With RPBE at r2SCAN's lattice, we obtain for C on P's site next to P on In's site in zinc-blende InP in F-43m (charge -1, C3v symmetry) a P–C bond length at the defect (64-site supercell, single k-point) of 1.768 angstrom. Calculations on an O atom (bonded to 1 Si at 1.70 Å, 2 Hf at 2.19 to 2.28 Å and 1 Zr at 2.33 Å; bonded to the added Si; 4.4 Å into the orthorhombic Hf0.5Zr0.5O2 from the electrode's outer plane that the polarization points towards) at Si on Zr's site (3.5 Å into the orthorhombic Hf0.5Zr0.5O2 from the electrode's outer plane that the polarization points towards) in a stack of W(001)/orthorhombic Hf0.5Zr0.5O2/W(001) stack with 6.0 extra O atoms per nm² with LAK ΔSCF on r2SCAN geometries (remark: atoms' shifts narrowly missed their lab check; one small model of the interface; the stack has a lower, rebuilt form; atoms move off their sites) yield an O 1s core-level shift (CLS) referenced to the same atom in the defect-free cell of 1.82 eV. With r2SCAN on HSE06 geometries, we obtain for Si_P in zinc-blende GaP (charge 0, spin 1/2, about Cs symmetry, nucleus: Ga with 3 P at 2.35 to 2.39 Å and 1 Si at 2.37 Å, 2.37 Å from the atom with the most spin, mean of 2 alike) (remark: probably depends on the cell's size; sensitive to the k-mesh) a net spin within the atom's Voronoi cell of 0.013 electrons. Calculations on an O atom (bonded to 3 In and 1 Zn; 2.77 Å from the defect) at interstitial H (charge -1; as H on metal; nearest metals Zn at 1.6 Å, In at 1.9 Å, Zn at 2.2 Å, Zn at 3.1 Å and In at 3.2 Å) in amorphous In-Zn oxide (In:Zn = 1:5) with DFT (r2SCAN) (remark: not checked against measurements; a learned potential made the glass; usually not the lowest form at this charge; includes a lasting rearrangement of the glass; without the cell's charged background, about 0.2 eV higher per unit of positive charge; with the core hole its sign may differ) yield an initial-state O 1s binding energy relative to the average for oxygen in the defect-free film of 0.01 eV and an initial-state O 1s core-level binding energy shift relative to the same atom in the defect-free structure of 0.12 eV. With DFT (r2SCAN), we obtain for an In atom (bonded to 5 O; to 4 O without the defect; 3.64 Å from the defect) at an O vacancy (charge 0; the missing O was bonded to 4 In; nearest metals In at 1.8 Å, In at 1.9 Å, In at 1.9 Å, In at 3.6 Å and In at 3.7 Å) in amorphous InGaZnO_x (In/Ga/Zn molar ratio 5/1/3) (remark: not checked against measurements; a learned potential made the glass; with the core hole its sign may differ) an initial-state In 1s binding energy relative to the average for indium in the defect-free film of -0.22 eV and an initial-state In 1s core-level binding energy shift relative to the same atom in the defect-free structure of -0.31 eV. With LAK on r2SCAN geometries, we obtain for a Ga atom (neighbours O at 1.83, 1.83, 1.87 and 1.89 Å; nearest metal Ga at 2.93 Å; 4.3 Å from the defect) at an O vacancy with one H 2.9 Å away (charge 0; as H on metal; the missing O was bonded to 1 Ga and 3 Zn; the metals nearest to the vacant site are Zn at 1.7 Å, Zn at 1.9 Å, Ga at 3.4 Å, Zn at 3.4 Å and Ga at 3.6 Å) in amorphous gallium zinc oxide with an atomic Ga:Zn ratio of 1:2 (remark: not checked against measurements; a learned potential made the glass; the isotropic part lacks core polarization; this form is never the stable one in HSE06) an isotropic ⁶⁹Ga hyperfine interaction A_iso of 20.7 MHz, a smallest-magnitude principal component of the ⁶⁹Ga HFC tensor of 20.0 MHz, an intermediate-magnitude ⁶⁹Ga A-tensor principal component of 20.3 MHz and a largest-magnitude principal value of the ⁶⁹Ga hyperfine tensor of 21.7 MHz. Calculations on the reaction SiHCl3* → SiHCl2* + Cl* on Co/Si-terminated CoSi(100) precovered with 20.5 Co per nm² (1.17 nm² cell) with r2SCAN+rVV10//rev-vdW-DF2 (remark: not checked against measurements; the energy of spin polarization is rev-vdW-DF2's; it may split as it lands; an adsorbed state may be short-lived; the slab's lower magnetic state isn't used) yield a Δ_rE for separately adsorbed species of -2.83 eV. Calculations on Ru(tmm)(CO)3 adsorbed on Ru(10-15) precovered with 2.4 tmm per nm² (1.69 nm² cell, tmm: trimethylenemethane) with r2SCAN+rVV10//rev-vdW-DF2 (remark: the same calculation in rev-vdW-DF2 missed its lab check on clean surfaces; a ligand is bound by another atom than usual; it may split as it lands) yield a change in adsorption energy relative to the clean surface (positive = weaker binding) of 1.51 eV. Calculations on dissociation of adsorbed Si3H8 into SiH3SiHSiH3* and H* on the Ru/Si-terminated (110) surface of CsCl-type RuSi at an O precoverage of 12.3 nm⁻² (slab area 0.97 × 10⁻¹⁴ cm² per cell) with r2SCAN+rVV10//rev-vdW-DF2 (remark: the same calculation in rev-vdW-DF2 missed its lab check on clean surfaces' barriers; the surface itself rearranges; an adsorbed state may be short-lived; the layer rearranges into a lower form than its reference; the layer has a lower arrangement that the search missed; the barrier may be too high, as the path starts above the reactants' lowest state; counts from the reactant's rearranged layer; the top may be too high, as its layer is in a higher form than the reactant's; the search may have missed a lower arrangement of the layer; may include a further rebuilding of the surface; a lower path, on which other bonds change too, may exist) yield an E_a,rev (from separately adsorbed products) of 1.34 eV. Calculations on Al on Sn's site in rutile SnO2 in P42/mnm (net spin 1 μB at charge 0 and 0 μB at charge -1) with DFT (r2SCAN) (remark: from an extrapolated curve; such values missed their lab check) yield a Franck–Condon relaxation energy in charge state 0 after a vertical transition from charge state -1 of 0.34 eV and an electron–phonon coupling strength (Huang–Rhys factor) in charge state 0, from the geometry of charge state -1 of 5.9. With rev-vdW-DF2, we obtain for the band of the bend of CH bonded to two C and two Mo (mixed with the C-C stretch of CH bonded to two C and Mo; the highest in wavenumber of 7 such; one mode per cell) at the reacting site before the step C5H5* → C5H4* + H* (earlier: Cp is adsorbed alone) on uncovered (110) face of molybdenum (computational cell 1.1 nm² in area) (remark: not checked against measurements) an integrated IR absorption intensity per cell, polarised along the surface normal of 0.0 km/mol. Calculations on Ti_2 on hydroxylated α-Al2O3(0001) (15.3 bridging OH nm⁻²) (best structure found, including reacted configurations) with HSE06+D3(BJ)//r2SCAN+rVV10 (remark: the same calculation in r2SCAN+rVV10 missed its lab check; includes the adatoms' reaction with the surface's H; it reacts with the surface, and a lower structure may well be missing) yield an energy per atom to break the cluster up completely into isolated adatoms on the surface of -1.22 eV. Calculations on Cl on O's site next to Si on Zr's site in monoclinic ZrO2 in P21/c (charge 0, spin 1/2, on the O site with 3 Zr at a mean 2.09 Å, about C1 symmetry, nucleus: O with 4 Zr at 2.12 to 2.31 Å, 2.12 Å from the atom with the most spin) with r2SCAN on HSE06 geometries (remark: this charge is never the stable one) yield a ¹⁷O quadrupole coupling constant of 0.29 MHz and a net spin within the atom's Voronoi cell of 0.068 electrons. With DD-PBE0 on HSE06 geometries, we obtain for Au_Ga in monoclinic Ga2O3 (charge +1, spin 1/2, on the Ga site with 6 O at a mean 2.00 Å, about C1 symmetry, nucleus: O with 3 Ga at 1.87 to 2.05 Å and 1 Au at 2.25 Å, 2.25 Å from the atom with the most spin) an isotropic hyperfine parameter a for ¹⁷O of -76.7 MHz, a ¹⁷O dipolar hyperfine coupling T (A∥ = a_iso + 2T) of -32.2 MHz, a ¹⁷O quadrupole coupling constant of -1.97 MHz and a net spin within the atom's Voronoi cell of 0.189 electrons. Calculations on the reaction GaBr* + 2 F* → Ga vacancy + GaF2Br(g) at a top Ga atom (originally bonded to 5 F) on five-coordinate site of GaF3(01-12) (periodic surface cell, 2.01 nm² in area) with RPBE//r2SCAN+rVV10 (remark: not checked against measurements; a state may be metastable) yield an energy to desorb the etch product of 1.71 eV. Calculations on the band of the O-H stretch of weakly hydrogen-bonded OH bonded to two Hf (the lower in wavenumber of 2 such; one mode per cell) at the reacting site before the step O-HfCl3* + H2O → O-HfCl2(OH)* + HCl (earlier: HfCl4 binds at O-H and loses Cl as HCl) on amorphous HfO2 with 6.7 OH per nm² (1.2 nm² cell) with DFT-PBEsol (remark: not checked against measurements; one small patch, and a learned potential made the glass) yield an integrated IR absorption intensity per cell, polarised along the surface normal of 110 km/mol. With r2SCAN+rVV10 on rev-vdW-DF2 geometries, we obtain for an ordered monolayer of the carboxylic acid C7HF5O2 (R-COOH → RCOO* + ½ H2, R = pentafluorophenyl) on clean Ni(111) single-crystal surface (2-molecule cell, 3.21 molecules/nm²) (remark: not checked against measurements) a SAM formation energy per molecule vs the unfunctionalized surface and gas-phase precursor (negative if exothermic) of -1.70 eV and a substrate workfunction (WF) before SAM deposition of 5.01 eV. With harmonic transition-state theory on rev-vdW-DF2, we obtain for the reaction Ir(cod)(Cp)* → Ir(cod)* + (Cp)* on Ir(111) precovered with 1.2 (Cp) per nm² (1.61 nm² cell, cod: 1,5-cyclooctadiene) (remark: this method missed its lab check on clean surfaces' barriers; any barrier to entering the layer is left out; DFT didn't follow the whole path; may be too fast, as any rise to the separated fragments isn't counted) a log10 of the reactive sticking coefficient at 300 °C, neglecting site blocking by the layer of -5.6. With RPBE//rev-vdW-DF2, we obtain for the reaction HfHCp(NH)Cl* → HfHCp(NH)* + Cl* on Hf/N-terminated HfN(100) a barrier height from the adsorbed reactant to the transition state of 0.37 eV. Calculations on the band of the antisymmetric Ir-C stretch of CH bonded to two C and Ir (mixed with the rock of CH2 bonded to two C; the lower in wavenumber of 2 such; one mode per cell) at the reacting site after the step O-H* + Ir(EtCp)(cod) → O-Ir(cod)* + EtCpH (cod = 1,5-cyclooctadiene) on Q³ α-cristobalite SiO2(101) surface (4.9 SiOH nm⁻²) (computational cell 1.6 nm² in area) with DFT-PBEsol (remark: such values missed their lab check in r2SCAN+rVV10; another conformer than in r2SCAN+rVV10; the product may have lower forms) yield a harmonic wavenumber of 426 cm-1. Calculations on Fe_Ge in rutile GeO2 (charge -1, spin 5/2, about D2h symmetry, nucleus: Ge with 6 O at 1.84 to 1.93 Å, 2.87 Å from the atom with the most spin, mean of 2 alike) with hybrid DFT (HSE06) (remark: the isotropic part lacks core polarization) yield an isotropic ⁷³Ge hyperfine constant of -0.75 MHz and a b(⁷³Ge) (hyperfine tensor with A∥ = a + 2b) of -0.12 MHz. Calculations on an N atom (bonded to 2 C and Sn; N-C 1.43 to 1.44 Å, N-Sn 2.13 Å) of intact adsorbed Sn(NMe2)4 on TaN(100) (cubic, clean, distorted) (adsorbed at an areal density of 0.65/nm²) with r2SCAN on r2SCAN+rVV10 geometries (remark: the thin slab distorts; the surface is metastable, as it has a lower form; at best metastable, as a reacted form is lower) yield a Bader charge on N in the ground state of -1.24 e, a final-state Bader charge of N, including the core-hole charge of -1.19 e and a number of electrons gained by the adsorbate on core-hole formation from Bader analysis, which overestimates the charge transfer of 0.73. Calculations on the Ga_Ge–N_Ge pair in alpha-Ge (spin-1/2 defect with charge -1, symmetry close to C3v, in the experimental host lattice) with DD-PBE0 on HSE06 geometries (remark: the cell is far too small for this state; sensitive to the k-mesh) yield a total spin population on the Ga atoms of 0.02 electrons, a total spin population on the Ge atoms of 0.92 electrons and a total spin population on the N atoms of 0.06 electrons. With r2SCAN+rVV10, we obtain for Zn/Ta-substituted TiO2 with the α-PbO2 crystal structure (1 Ti-site Zn and 2 Ti-site Ta per 16 f.u.) (most stable arrangement identified, C2 cell fully relaxed at 0 GPa) (remark: not checked against measurements; the α-PbO2-type cell's phonons weren't tested) a ⟨Ti–X⟩ bond length of 1.941 angstrom, an ECoN(Ti) of 5.5, a ⟨Zn–X⟩ bond length of 2.054 angstrom, an ECoN(Zn) of 5.6, a ⟨Ta–X⟩ bond length of 1.968 angstrom and an ECoN(Ta) of 5.7. With RPBE + harmonic transition-state theory on rescaled rev-vdW-DF2 geometries and vibrations, we obtain for inward diffusion of O at the Si-terminated ZrSi2(021) surface (axes c < a < b, the most weakly bound atom of an adsorbed layer of 4.9 O atoms/nm² (3 per cell), with the others left on the surface, from its most stable site up to 2.58 Å deep to that 2.58 to 5.16 Å deep) (remark: not checked against measurements) a lg(k/s⁻¹) at 200 °C of 0.1, a lg(k/s⁻¹) at 300 °C of 2.3 and a lg(k/s⁻¹) at 400 °C of 3.9. With HSE06 + one-dimensional multiphonon theory, we obtain for Ge_Zn in zinc-blende ZnS (net magnetization 0 μB (q = +2), 1 μB (q = +1)) (remark: from an extrapolated curve; other routes probably dominate; such values missed their lab check badly, and real capture can be far faster) a direct MPE electron capture cross section at 300 K (initial charge +2) of 7.1e-16 cm², a direct MPE electron capture cross section at 150 K (initial charge +2) of 1.6e-16 cm², a direct MPE electron capture cross section at 450 K (initial charge +2) of 2.5e-15 cm², an electron capture coefficient C_n at 300 K by direct multiphonon capture, initial charge state +2 of 1.9e-08 cm³/s and an apparent activation energy for thermally activated electron capture, from σ_n(T) near 300 K, capture at charge +2 of 0.08 eV. With RPBE//rev-vdW-DF2, we obtain for the reaction MoCl* → Mo* + Cl* on Si-terminated Mo3Si(110) precovered with 5.9 Si per nm² (1.35 nm² cell) (remark: this method puts whole depositions too far uphill; the surface itself rearranges; the products may have a lower form, or attract) a Δ_rE for separately adsorbed species of 0.54 eV. With DFT (r2SCAN), we obtain for NbN in Fm-3m (constant hydrostatic P = −2 GPa, (110)[1-10] shear, other σ_ij relaxed, stress and strain referenced to the state under P alone) (remark: in r2SCAN the structure is unstable, or nearly so, even before it's strained) a strain normal to the shear plane at 21% shear strain of 9.7 %. Calculations on gaseous WCl2Br3 (name: tribromodichlorotungsten) with binary-encounter-Bethe (BEB) theory on G0W0 levels//ωB97X-D3(BJ) (remark: not checked against measurements) yield a total electron impact ionisation cross-section at 70 eV of 24.7 Å², a total electron impact ionisation cross-section at 100 eV of 23.3 Å², a total electron impact ionisation cross-section at 200 eV of 17.6 Å², a total electron impact ionisation cross-section at 500 eV of 9.96 Å² and a total electron impact ionisation cross-section at 1000 eV of 5.94 Å². With DFT (r2SCAN), we obtain for a Zn atom (bonded to 5 O; 3.72 Å from the defect) at an O vacancy with one H 3.4 Å away (charge -1; as H on metal; the missing O was bonded to 3 In and 1 Ga; the metals nearest to the vacant site are Ga at 1.5 Å, Zn at 1.9 Å, Ga at 2.2 Å, Zn at 3.2 Å and Ga at 3.3 Å) in InGaZnO4 in the amorphous state (remark: not checked against measurements; a learned potential made the glass; metals trap two of the electrons, and in HSE06 such forms are almost never as stable as charge +1; without the cell's charged background, about 0.2 eV higher per unit of positive charge; with the core hole its sign may differ) an initial-state Zn 1s binding energy relative to the average for zinc in the defect-free film of 0.07 eV and an initial-state Zn 1s core-level binding energy shift relative to the same atom in the defect-free structure of -0.18 eV. With ωB97M-V/SMD//B3LYP-D4, we obtain for the transition state in the aqueous cleavage of the Sc-O bond of Sc(OH)2(H2O)-OSi(OH)3 (a cluster model of a silicate of Sc) by OH⁻ (3 further explicit waters, etchant at 1 mol/L, hydrolysis; at this point: Sc-O breaks) a Sc–O(leaving group) Wiberg bond index of 0.08, an IAO charge on the central Sc atom of 1.38 e and a q_IAO(leaving O) of -1.06 e. Calculations on the gas-phase formation of ScH3 and BH2Cl from ScH2Cl and BH3 via ligand exchange with collision-limit rate theory on CCSD(T)//ωB97X-D3(BJ) (remark: not checked against measurements; no saddle was found, and the real rate may be far lower; the pair may be trapped as a complex) yield a log10 rate constant (upper bound, cm3 molecule-1 s-1, 100 °C, high-P limit) of -28.8, a log10 rate constant (upper bound, cm3 molecule-1 s-1, 200 °C, high-P limit) of -24.6, a log10 rate constant (upper bound, cm3 molecule-1 s-1, 300 °C, high-P limit) of -21.9 and a log10 rate constant (upper bound, cm3 molecule-1 s-1, 400 °C, high-P limit) of -20.0.